DFT results

- water-solvated [WO(C6H6O7)(OH)2] complex, distorted octahedral, singlet, ligand bound by 1 alcohol O and 2 carboxyl O, protonated at carboxyl O ×2; ligand, in any protonation state: citrate: ωB97M-V/SMD//B3LYP-D4 with no outer waters partial charge on W from IAO population analysis 2.13 e, intrinsic atomic orbital charge on the citrate ligand -0.88 e, mean IAO partial charge on the OH ligands -0.32 e, intrinsic atomic orbital (IAO) partial charge of the oxo ligand -0.60 e, charge of the most positive hydrogen atom in the intrinsic atomic orbital basis 0.442 e